Mo2P4O15 [P21/c, monoclinic]
functional: r2SCAN+U
volume: 14.0 Å³/atom

double perovskite NbGaCa2O6
functional: r²SCAN
volume: 11.5 Å³/atom

AlPt9Y2 [Cmmm, orthorhombic]
functional: r²SCAN
volume: 17.8 Å³/atom

AgPd4Mo [Pmmm, orthorhombic]
functional: r²SCAN
volume: 15.2 Å³/atom